Calculated properties

| Formula | Symmetry | System | Functional | Shortest distance between the two Sr atoms [Å] |
|---|---|---|---|---|
| SrHf14Si9 | P1 | two solute atoms far from each other | DFT (r2SCAN) | 4.913 |